Formula & Case & Theory & Remark & Result \\
\hline
(2×2)-O/Ru(0001) (0.25 ML, hcp hollow) & C atom (in C6H14NSi; bonded to 3 H and C; one of 4 alike) of reacted SiH3(NiPr2) (split into C6H14NSi (on O and Ru) and 3 × H (on Ru)), coverage 0.99 per nm² & r²SCAN ΔSCF on r²SCAN+rVV10 geometries & not checked against measurements; other products may be lower; the hole is probably overscreened in this small cell & E$_B$(C 1s) + Φ(adsorbate-free surface) − E$_B$(C 1s, C bonded to 3 H and C in SiH$_3$(NiPr$_2$) gas) -0.63 eV \\
dried amorphous SiO2, with strained, exposed Si and 1.4 free OH per nm² & C atom (bonded to 2 H and 2 C; one of 2 alike) of intact adsorbed BuNH2, coverage 0.69 per nm² & PBEsol ΔSCF on r²SCAN+rVV10 geometries & not checked against measurements; one small patch, and a learned potential made the glass; the surface is metastable, as it has a lower form & core-level C 1s binding-energy shift (relative to C bonded to 2 H and 2 C in gaseous BuNH2, a mean over 2 such atoms) 0.30 eV \\
SiO2 on 4H-SiC(11-20) & C atom (bonded to 1 C at 1.57 Å and 3 Si at 1.93 to 1.95 Å; 1.7 Å from the defect's centre; 3.9 Å into the 4H-SiC from the interface) at a Si vacancy (charge +1; spin moment 1 μB; 5.3 Å into the 4H-SiC from the interface) in a stack & PBEsol ΔSCF on HSE06 geometries & atoms' shifts narrowly missed their lab check; one small model of the interface; the mean of any spin-split line; atoms move off their sites & change in the same atom's C 1s binding energy on introducing the defect 0.99 eV \\
bare Ta(110) & C atom (in CH3; bonded to 3 H, and to 3 Ta of the surface) of reacted Pt(MeCp)Me3 (split into C8H13Pt (on Ta) and CH3 (on Ta)), coverage 0.81 per nm² & r²SCAN ΔSCF on r²SCAN+rVV10 geometries & not checked against measurements; other products may be lower & C 1s binding energy plus the adsorbate-free surface's work function, minus the 1s binding energy of C bonded to 3 H and Pt in gas-phase Pt(MeCp)Me3 -0.42 eV; initial-state part of the C 1s shift (relative to C bonded to 3 H and Pt in gaseous Pt(MeCp)Me3, after adding the adsorbate-free surface's work function) 1.96 eV; final-state (screening) part of the C 1s shift (relative to C bonded to 3 H and Pt in gaseous Pt(MeCp)Me3, after adding the adsorbate-free surface's work function) -2.38 eV \\